Simulation summary

AgCuAl2Te4 [I-4, #82] by r2SCAN and r2SCAN+rVV10 (remark: signs depend on the cell's orientation) => electrons' part of the Pockels coefficient (r41) 2.58 pm/V, electrons' part of the Pockels coefficient (r63) 2.55 pm/V, electrons' part of the Pockels coefficient (r51) -0.51 pm/V, electrons' part of the Pockels coefficient (r13) -0.51 pm/V
BaAgB3S6 [Cc] by r²SCAN (remark: signs depend on the cell's orientation) => electrons' part of the Pockels coefficient (r33) -0.59 pm/V, electrons' part of the Pockels coefficient (r11) 2.38 pm/V, electrons' part of the Pockels coefficient (r62) -1.17 pm/V, electrons' part of the Pockels coefficient (r21) -1.13 pm/V, electrons' part of the Pockels coefficient (r51) 0.13 pm/V, electrons' part of the Pockels coefficient (r23) 0.23 pm/V